Formula; System; Method; Remark; ⁶⁷Zn quadrupole coupling constant (C_Q) [MHz]; Electric field gradient asymmetry parameter
InGaZnO4 with an amorphous structure; "Zn atom (bonded to 5 O; 2.54 Å from the defect) at an O vacancy holding two H (charge 0; as two H on metals; the missing O was bonded to 3 In and 1 Ga; nearest metals Ga at 1.7 Å, In at 2.1 Å, In at 2.3 Å, In at 2.6 Å and Zn at 3.4 Å)"; r2SCAN; "such values missed their lab check; a learned potential made the glass"; 5.2; 0.71